We ran DFT-r2SCAN on Li on Al's site next to Ti on Al's site in wurtzite AlN (P63mc) (charge -1) (remark: such values missed their lab check) and found that its initial-state shift in N 1s core-electron binding energy (ΔCEBE) from its perfect-crystal value, for a single atom 1.3 Å from the defect center is -0.48 eV, its initial-state shift in N 1s core-electron binding energy (ΔCEBE) from its perfect-crystal value, for a single atom 2.0 Å from the defect center is -1.34 eV, its initial-state N 1s core-level binding-energy shift relative to the perfect crystal, averaged over 2 atoms 2.6 Å from the defect center is 0.00 eV, its initial-state N 1s core-level binding-energy shift relative to the perfect crystal, averaged over 2 atoms 3.1 Å from the defect center is -1.66 eV, its initial-state shift in N 1s core-electron binding energy (ΔCEBE) from its perfect-crystal value, for a single atom 3.3 Å from the defect center is 0.12 eV and its initial-state shift in N 1s core-electron binding energy (ΔCEBE) from its perfect-crystal value, for a single atom 4.3 Å from the defect center is -0.57 eV.